First-principles data

tetragonal Ru₂CoCuAl₂(101) surface (space group P4/mmm), film thickness 8.3 Å
functional: SG4
electronic density of states near the Fermi level (within about 0.2 eV): 1.073 states/eV per atom

tetragonal gallium(III) antimonide(100) surface (space group I4̄m2), film thickness 8.2 Å
functional: HSEsol
electronic density of states near the Fermi level (within about 0.2 eV): 0.316 states/eV per atom

Rh6Zn5B (space group Immm), (001) surface, 12.2 Å film
functional: HISS
electronic density of states near the Fermi level (within about 0.2 eV): 0.324 states/eV per atom

hexagonal VNiGa(112̄0) surface (space group P6̄m2), film thickness 10.1 Å
functional: DFT (PBEsol)
electronic density of states near the Fermi level (within about 0.2 eV): 1.171 states/eV per atom

orthorhombic CaYIr₂Ga(100) surface (space group Imm2), film thickness 10.1 Å
functional: r²SCAN+D3(BJ)
electronic density of states near the Fermi level (within about 0.2 eV): 0.447 states/eV per atom

tetragonal Ir₂CoZn(100) surface (space group I4̄m2), film thickness 3.7 Å
functional: DFT (PBEsol)
electronic density of states near the Fermi level (within about 0.2 eV): 0.950 states/eV per atom
spin polarization near the Fermi level: 22.10 %
maximum local spin moment: 1.033 Bohr magnetons

tetragonal La₅In₃(101) surface (space group I4/mcm), film thickness 13.8 Å
functional: HISS
electronic density of states near the Fermi level (within about 0.2 eV): 0.720 states/eV per atom

monoclinic CaLa₂Ni₄Ga₂(010) surface (space group C2/m), film thickness 4.1 Å
functional: DFT (PBEsol)
electronic density of states near the Fermi level (within about 0.2 eV): 0.548 states/eV per atom

metallic lithium, thin (0001)-oriented layer, thickness ≈ 15 Å
functional: r²SCAN+SOC
electronic density of states near the Fermi level (within about 0.2 eV): 0.482 states/eV per atom

rhombohedral Y₃Se₂(112̄0) surface (space group R3̄m), film thickness 3.9 Å
functional: DFT (r2SCAN)
electronic density of states near the Fermi level (within about 0.2 eV): 1.348 states/eV per atom

tetragonal LaAu₂ZnGa(100) surface (space group I4̄m2), film thickness 8.6 Å
functional: hybrid DFT (HSE06)
electronic density of states near the Fermi level (within about 0.2 eV): 0.518 states/eV per atom

Ta2WMn (space group P4/mmm), (110) surface, 11.0 Å film
functional: TASK
remark: doubtful: a missing or small moment may come from starting with too little spin, or none
electronic density of states near the Fermi level (within about 0.2 eV): 0.708 states/eV per atom

monoclinic Hf₂TaS₄Se₂ (space group C2/m)
functional: rVV10
electronic density of states near the Fermi level (within about 0.2 eV): 0.358 states/eV per atom
arithmetic mean of the Voigt and Reuss shear moduli: 25.73 GPa
VRH-averaged elastic modulus E: 63.38 GPa
Poisson's ratio (Voigt–Reuss–Hill average): 0.231

orthorhombic Mg₃PdAu(110) surface (space group Cmcm), film thickness 9.0 Å
functional: hybrid DFT (HSE06)
remark: doubtful
electronic density of states near the Fermi level (within about 0.2 eV): 0.275 states/eV per atom

TiRuRhZn, thin (110)-oriented layer, thickness ≈ 9 Å
functional: hybrid DFT (HSE06)
electronic density of states near the Fermi level (within about 0.2 eV): 0.437 states/eV per atom

hexagonal MgSc₂N(112̄0) surface (space group P6₃/mmc), film thickness 8.0 Å
functional: r²SCAN+D3(BJ)-ATM
electronic density of states near the Fermi level (within about 0.2 eV): 0.954 states/eV per atom

trigonal ordered TaW₀.₅Mo₀.₅C₂ (space group P3m1)
functional: SG4
electronic density of states near the Fermi level (within about 0.2 eV): 0.417 states/eV per atom

triclinic La₈CuSn₂(010) surface (space group P1̄), film thickness 12.9 Å
functional: HSE03
electronic density of states near the Fermi level (within about 0.2 eV): 0.727 states/eV per atom

orthorhombic LuB₂C(010) surface (space group Pbam), film thickness 13.5 Å
functional: SG4
electronic density of states near the Fermi level (within about 0.2 eV): 0.252 states/eV per atom

orthorhombic YbVO₃(001) surface (space group Pnma), film thickness 5.2 Å
functional: DFT (PBEsol)
electronic density of states near the Fermi level (within about 0.2 eV): 0.913 states/eV per atom
spin polarization near the Fermi level: 94.81 %

tetragonal NbV₄Mn₅(110) surface (space group P4/mmm), film thickness 6.1 Å
functional: DFT (r2SCAN)
remark: doubtful
electronic density of states near the Fermi level (within about 0.2 eV): 0.779 states/eV per atom
spin polarization near the Fermi level: -15.66 %
maximum local spin moment: 3.179 Bohr magnetons

tetragonal Zr₄NbN₄(100) surface (space group I4/m), film thickness 14.1 Å
functional: r²SCAN+D3(BJ)+SOC
electronic density of states near the Fermi level (within about 0.2 eV): 0.384 states/eV per atom

TiRuRhAl (space group F-43m), (110) surface, 4.3 Å film
functional: WC
electronic density of states near the Fermi level (within about 0.2 eV): 0.729 states/eV per atom

BaPt2Al2 (space group P4/nmm), (100) surface, 6.6 Å film
functional: DFT (r2SCAN)
remark: doubtful
electronic density of states near the Fermi level (within about 0.2 eV): 0.351 states/eV per atom

Co3Pd (space group Pm-3m)
functional: PBEsol+SOC
electronic density of states near the Fermi level (within about 0.2 eV): 1.136 states/eV per atom
maximum local spin moment: 1.777 Bohr magnetons
largest magnitude of the atomic orbital moment μL: 0.089 Bohr magnetons

tetragonal MgIn₈(001) surface (space group I4/mmm), film thickness 7.3 Å
functional: r²SCAN+SOC
remark: doubtful
electronic density of states near the Fermi level (within about 0.2 eV): 0.170 states/eV per atom

rhombohedral Ir₂CoPt (space group R3m)
functional: vdW-DF2
electronic density of states near the Fermi level (within about 0.2 eV): 1.152 states/eV per atom
Fermi velocity averaged over the Fermi surface: 4.131 10⁵ m/s
spin polarization near the Fermi level: -17.12 %
maximum local spin moment: 1.585 Bohr magnetons

Ti3Cu2Ga (space group P4/mmm), (101) surface, 10.8 Å film
functional: hybrid DFT (HSE06)
electronic density of states near the Fermi level (within about 0.2 eV): 0.712 states/eV per atom

tetragonal SrCa₂Al(110) surface (space group P4mm), film thickness 10.9 Å
functional: r²SCAN+rVV10
electronic density of states near the Fermi level (within about 0.2 eV): 0.839 states/eV per atom

trigonal Sc₆Sn₂O(0001) surface (space group P3̄m1), film thickness 15.3 Å
functional: DFT (r2SCAN)
electronic density of states near the Fermi level (within about 0.2 eV): 1.185 states/eV per atom

VS2 (space group Cmce), sheet, 1 layer
functional: rev-vdW-DF2+SOC
electronic density of states near the Fermi level (within about 0.2 eV): 0.500 states/eV per atom
maximum local spin moment: 0.793 Bohr magnetons
largest magnitude of the atomic orbital moment μL: 0.001 Bohr magnetons

tetragonal ScZr₂Zn₃ (space group P4/mmm)
functional: DFT (PBEsol)
electronic density of states near the Fermi level (within about 0.2 eV): 0.789 states/eV per atom
arithmetic mean of the Voigt and Reuss shear moduli: 39.49 GPa
VRH-averaged elastic modulus E: 105.2 GPa
elastic constant C11: 129.9 GPa
elastic constant C12: 85.60 GPa
elastic constant C13: 96.85 GPa